Computed values

r²SCAN+rVV10 with HSE06 band edges gives the Pt3Ge(101) [I4/mcm]/Sr2Sn(100) [Pnma] interface (remark: this method failed a lab check: a barrier's change between two metals on one substrate) a Schottky barrier Φ_n of 0.52 eV and a Schottky barrier Φ_p of 0.01 eV.
r²SCAN+rVV10 with HSE06 band edges predicts that the TiAl(110) [P4/mmm]/RuS2(100) [Pa-3] interface (remark: this method failed a lab check: a barrier's change between two metals on one substrate) has a Schottky barrier Φ_n of 0.17 eV and a Schottky barrier Φ_p of 1.58 eV.
r²SCAN+rVV10 with HSE06 band edges predicts that the MoO2(101) [P42/mnm]/InGaN2(010) [Pmc21] [wurtzite (10-10)] interface (remark: this method failed a lab check: a barrier's change between two metals on one substrate) has a Schottky barrier Φ_n of -0.12 eV and a Schottky barrier Φ_p of 1.71 eV.
r²SCAN+rVV10 with HSE06 band edges gives P63/mmc Dy(0001) on R-3c Ga2O3(0001) (remark: this method failed a lab check: a barrier's change between two metals on one substrate; 4f levels left out) a Schottky barrier Φ_n of -0.02 eV and a Schottky barrier Φ_p of 4.65 eV.